r2SCAN run on tetragonal Th2MgGe2 in P4/mbm, #127 finished: magnetization M = 0.00 μB/atom
r²SCAN+rVV10 run on tetragonal ScAg2 in I4/mmm, #139 finished: magnetization M = 0.00 μB/atom
HSE06+D3 run on orthorhombic Zn4Te3Se in Pmm2, #25 finished: magnetization M = 0.00 μB/atom
LDA run on tetragonal Mg3Rh3Ga in I4mm, #107 finished: magnetization M = 0.00 μB/atom
r2SCAN run on Eu2In3Al in P3m1 (remark: the magnetic order is undecided) finished: magnetization M = 2.35 μB/atom
r²SCAN+rVV10 run on Lu2Sn2O7 in Fd-3m finished: magnetization M = 0.00 μB/atom
HSE06 run on xenotime-type lutetium(III) phosphate finished: magnetization M = 0.00 μB/atom
r2SCAN run on cubic AgAl5S8 in F-43m, #216 finished: magnetization M = 0.00 μB/atom